Calculated properties

SiCl(CH3)3 adsorbed on Cu(111)
functional: rev-vdW-DF2
longest C-Si bond length within the adsorbate: 1.87 Å
Si-Cl bond length within the adsorbate: 2.13 Å